Computed values

## MnCo₅Ga₂ (I4/mmm)
HSE06 results
remark: doubtful: it includes the strain energy of another functional's geometry
ΔEf: -0.17 eV atom⁻¹

## KBiSe₂ (R3m), v_Bi×, pure-element reservoirs, 28-atom supercell
vdW-DF2 results
ΔEf: 3.81 eV